{"compound": "Tl2HfZrS4Cl2", "space_group": "Pm", "method": "PBEsol", "E_f [eV/atom]": -1.35}
{"compound": "ordered Mg0.25Hg0.125Zn0.625Se", "space_group": "P3m1", "method": "SG4", "E_f [eV/atom]": -0.68}